MACE-MPA-0 (machine-learned potential) gives the neutral point defect H_i in Mo1 Nb1 Te8 V2 [Pmm2] (24-atom cell, from the pure elements) (remark: doubtful: it includes the strain energy of another functional's geometry) an energy of formation of -0.12 eV.
HSE06 hybrid DFT predicts that Ba3 Fe2 O9 Y1 [P-3m1] has a density of states within about 0.4 eV of the Fermi energy of 0.116 states/eV per atom, a spin polarization near E_F of 98.67 % and a maximum atom-resolved spin moment of 3.346 μB.
DFT (PBEsol) predicts that Nb2 O8 Sr3 [R-3m] has a volume of 15.5 Å3/atom.
DFT (PBEsol) predicts that a F6 Mg1 Pd1(10-10) slab [R-3] (4.3 Å film) has a valence band maximum below the vacuum level of 8.46 eV.
SevenNet-l3i5 (machine-learned potential) predicts that a Cs1 Hg1 Na1 Te2(100) slab [I-4m2] (11.9 Å film) has a surface energy σ of 0.16 J m-2.
rev-vdW-DF2 predicts that S3 Zr1 [P2_1/m] has a volume of 20.7 Å3/atom.
HSE06 hybrid DFT gives Ca substituting for Mg (site 4 of 4) in Mg7ZnO8 [P4/mmm] (1 in 28) a lattice parameter a of 4.237 Å, a c-axis lattice parameter of 8.460 Å, an average distance from the dopant site to its 6 nearest neighbors of 2.219 Å and a per-atom volume change ΔV/V_0 of 1.660 %.
WC gives a Cu5 Ni1(11-20) slab [P-3m1] (5.0 Å film) a density of states within about 0.2 eV of the Fermi energy of 0.600 states/eV per atom, a spin polarization near E_F of -34.83 % and a maximum atom-resolved spin moment of 0.494 μB.
DFT (PBEsol) predicts that Au3 La3 Pd2 [Cmcm] has a lowest q = 0 optical phonon frequency ν_opt (minus sign if imaginary) of 28.31 cm^-1.
SOGGA gives NiCuSn4 [P4/mmm] a density of states within about 0.4 eV of the Fermi energy of 0.419 states/eV per atom.
PET-OMat-S+D3(BJ) (machine-learned potential) predicts that the (010) surface of Cu2SiTe3 [Fdd2] (6.2 Å film) has a surface energy σ of 0.51 J m-2.
PET-OMAD-S (machine-learned potential) gives the point defect Zr_Ru in L12 NbRu3 (1 in 24) a substitution energy of -0.04 eV.
r²SCAN+SOC gives the (10-10) surface of Hf2VN3 [P-3m1] (8.1 Å film) (remark: doubtful: it includes the strain energy of another functional's geometry) a surface energy σ of 2.51 J m-2.
DFT (PBEsol) predicts that a Ca2 Mg1 Pt2(100) slab [Immm] (6.4 Å film) has a work function Φ of 3.62 eV.
HSE06 hybrid DFT gives an Al1 Ba1 Mg1 Pd1(11-20) slab [R3m] (8.9 Å film) a density of states within about 0.2 eV of the Fermi energy of 0.635 states/eV per atom.
r2SCAN meta-GGA gives Ge1 Sc2 Te4 [I-4m2] a volume of 29.2 Å3/atom.
r2SCAN meta-GGA gives a B1 Cr1 W1(100) slab [Immm] (6.1 Å film) an avg. NN distance r_NN of 2.085 Å, a film thickness (nucleus to nucleus) of 4.573 Å and a shortest interatomic contact of 1.708 Å.
DFT-LDA gives a Ga8 Sn1(110) slab [I4/mmm] (12.3 Å film) a density of states within about 0.2 eV of the Fermi energy of 0.391 states/eV per atom.
DFT (PBEsol) gives a Pt1 Sc2 Sn1(110) slab [P4/mmm] (4.6 Å film) a surface energy σ of 1.09 J m-2.
r2SCAN meta-GGA predicts that the neutral point defect Y_Sn in Al4 Sn1 Y1 [F-43m] (48-atom cell) has a density of states within about 0.4 eV of the Fermi energy of 0.519 states/eV per atom.
PET-MAD-S 1.6 (machine-learned potential) gives Ba4LiCu2AgAs4 [Cm] a volume of 30.4 Å3/atom.
DFT (PBEsol) predicts that a Cu1 Ga1 Mn1(11-20) slab [P-6m2] (8.1 Å film) has a surface energy σ of 1.74 J m-2.
WC gives Hf2Zr2Ni3As8 [P-4m2] (remark: doubtful: it includes the strain energy of another functional's geometry) an enthalpy of formation of -0.77 eV atom⁻¹.
PET-OMAD-S (machine-learned potential) predicts that a Ba2 C1 I2 N2(010) slab [C2/m] (7.1 Å film) has a surface energy σ of 0.24 J m-2.